Calculated properties

1. ordered K0.5Li0.5CdBi (P-3m1, trigonal), temperature: 300, doping: 20: r2SCAN two-signed Seebeck coefficient at 300 K 0 μV/K